Simulation summary

r2SCAN+U gives K3USi2O8 (P-3m1) a formation energy per atom of -2.90 eV/atom.